At the HSEsol level, a neutral Cl monovacancy (site 1 of 3) in a sheet of AgCoCl3 (20-atom cell) (remark: not the ground state) shows a computed widest gap near the Fermi level of 2.913 eV, a computed gap between filled and empty levels of 2.913 eV, a net spin moment of the cell of 11 μB and a largest spin moment on one atom of 2.635 μB. At the r2SCAN+rVV10 level, a Cd-for-Cu substitution in monoclinic CoCuF6 (#12) (1 in 4) shows a computed widest gap near the Fermi level of 0.206 eV and a computed gap between filled and empty levels of 0.000 eV. According to HSE, a Hg-for-Ga substitution in orthorhombic ordered In0.75Ga0.25P0.75As0.25 (#38) (1 in 4) has a computed widest gap near the Fermi level of 0.875 eV and a computed gap between filled and empty levels of 0.000 eV. At the r²SCAN level, a neutral Ag monovacancy in orthorhombic ScAgSnS4 (#74) (28-atom cell) shows a computed widest gap near the Fermi level of 0.545 eV and a computed gap between filled and empty levels of 0.000 eV.